Simulation summary

- amorphous InGaZnO4, O atom (bonded to 1 In, 1 Ga and 1 Zn; to 1 In, 1 Ga and 2 Zn without the defect; 1.74 Å from the defect) at an O vacancy (charge +2; the missing O was bonded to 2 Ga and 1 Zn; nearest metals Zn at 1.8 Å, Ga at 2.2 Å, Ga at 2.3 Å, Zn at 2.9 Å and Zn at 3.4 Å): r²SCAN (remark: not checked against measurements; a learned potential made the glass; without the cell's charged background, about 0.2 eV higher per unit of positive charge; with the core hole its sign may differ) initial-state O 1s binding-energy shift (relative to its element's mean in the defect-free film) -0.01 eV, initial-state O 1s binding-energy shift (relative to the same atom without the defect) -0.58 eV